First-principles data

## Ba2NF (R-3m)
r²SCAN results
crystallographic density Dx: 5.57 g cm⁻³
formation energy with respect to competing phases: -3 meV/atom
cohesion energy: 4.40 eV/atom

## BaGdCl5 (C2/c, #15)
r²SCAN results
crystallographic density Dx: 4.28 g cm⁻³
formation energy with respect to competing phases: 1 meV/atom
cohesion energy: 4.56 eV/atom

## Cu2MgSiTe3S (Cm)
r2SCAN+rVV10 results
crystallographic density Dx: 4.97 g cm⁻³
formation energy with respect to competing phases: 88 meV/atom
cohesion energy: 3.59 eV/atom

## Al31Si (Pm-3m), no spin
r²SCAN results
crystallographic density Dx: 2.83 g cm⁻³
cohesion energy: 3.61 eV/atom
DOS(EF): 0.34 per eV per atom

## NaAu3Ge (Pa-3, #205)
r²SCAN results
crystallographic density Dx: 12.14 g cm⁻³
formation energy with respect to competing phases: -11 meV/atom
cohesion energy: 3.30 eV/atom
DOS(EF): 0.11 per eV per atom

## Ti2Cd (I4/mmm)
r²SCAN results
crystallographic density Dx: 6.34 g cm⁻³
formation energy with respect to competing phases: -26 meV/atom
cohesion energy: 3.56 eV/atom
DOS(EF): 0.56 per eV per atom

## Sr3Au4Al4 (I-43m)
r²SCAN results
crystallographic density Dx: 7.46 g cm⁻³
formation energy with respect to competing phases: 2 meV/atom
cohesion energy: 3.73 eV/atom
DOS(EF): 0.76 per eV per atom

## Ca3Hf2O7 (Ccce, #68)
r2SCAN+rVV10 results
crystallographic density Dx: 6.11 g cm⁻³
formation energy with respect to competing phases: 82 meV/atom
cohesion energy: 6.89 eV/atom

## Sn8Ge7TaF48 (Fmmm, #69)
r2SCAN0 results
crystallographic density Dx: 3.62 g cm⁻³
formation energy with respect to competing phases: 68 meV/atom

## Fe5Pt6Ge (Immm, #71)
r²SCAN results
crystallographic density Dx: 14.95 g cm⁻³
formation energy with respect to competing phases: 36 meV/atom
cohesion energy: 5.43 eV/atom
DOS(EF): 0.56 per eV per atom

## ZrSn2O6 (P-31m, #162)
r²SCAN results
crystallographic density Dx: 6.41 g cm⁻³
formation energy with respect to competing phases: 99 meV/atom
cohesion energy: 5.64 eV/atom

## Ta3Al (Pm-3n)
r2SCAN+rVV10 results
crystallographic density Dx: 13.72 g cm⁻³
formation energy with respect to competing phases: 78 meV/atom
cohesion energy: 7.34 eV/atom
DOS(EF): 1.34 per eV per atom

## MgZnSnO4 (P4122, #91)
r²SCAN results
crystallographic density Dx: 5.64 g cm⁻³
formation energy with respect to competing phases: -16 meV/atom
cohesion energy: 4.68 eV/atom

## Li2AuSb (F-43m, #216)
r2SCAN+rVV10 results
crystallographic density Dx: 7.96 g cm⁻³
formation energy with respect to competing phases: 1 meV/atom
cohesion energy: 3.02 eV/atom
DOS(EF): 0.05 per eV per atom

## HgP (C2/m, #12)
r2SCAN+rVV10 results
crystallographic density Dx: 8.13 g cm⁻³
formation energy with respect to competing phases: 84 meV/atom
cohesion energy: 2.06 eV/atom

## PdV2O6 (P-1, #2)
r²SCAN results
crystallographic density Dx: 4.90 g cm⁻³
formation energy with respect to competing phases: 18 meV/atom
cohesion energy: 5.43 eV/atom